{"formula": "Hf₂FeCoNi₅", "sg": "P-1", "xc": "PBEsol", "mean density of states in a window of roughly ±0.4 eV centred on E_F [states/eV per atom]": 0.993, "spin polarisation in the vicinity of the Fermi level [%]": -21.20, "highest spin magnetic moment among all atomic sites [μ_B]": 1.862, "ΔE_mix vs. C2/m Hf₂FeCo₆ and C2/m Hf₂FeNi₆ [meV per atom]": -15.47}
{"formula": "VSe", "sg": "Pnma", "xc": "MS-B86bl", "remark": "doubtful: it includes the strain energy of another functional's geometry", "E_f [eV per atom]": -0.55}
{"formula": "Cs₃CoH₆", "sg": "Fm-3m", "case": "neutral Cs vacancy (VCs) (6-fold site), 30-atom cell", "xc": "HSE06", "remark": "doubtful", "calculated maximum bandgap in the neighbourhood of the Fermi energy [eV]": 1.927}
{"formula": "TiRh₃", "sg": "P6₃/mmc", "case": "Fe replacing Rh (FeRh), 1 in 18", "xc": "PBEsol", "mean density of states in a window of roughly ±0.4 eV centred on E_F [states/eV per atom]": 0.907, "spin polarisation in the vicinity of the Fermi level [%]": -5.04, "total magnetization of the cell [μ_B]": 3.024, "highest spin magnetic moment among all atomic sites [μ_B]": 2.610}
{"formula": "MgS₂(001) surface", "sg": "Pa-3", "case": "12.1 Å film", "xc": "TM", "remark": "doubtful: it includes the strain energy of another functional's geometry", "specific surface energy [J m⁻²]": 0.58}
{"formula": "Y₈RuCu₂", "case": "(110)-cut slab, about 10 Å thick (on the ordered crystal's own axes), with Gd for the outermost Y", "xc": "PBEsol", "workfunction [eV]": 3.00}
{"formula": "SrScCuTe₃(010) surface", "sg": "P2₁/m", "case": "10.5 Å film", "xc": "LDA", "calculated direct band gap [eV]": 0.522}
{"formula": "Li₂Si₃GeAs₆", "sg": "P1", "xc": "r2SCAN", "bulk modulus B [GPa]": 55}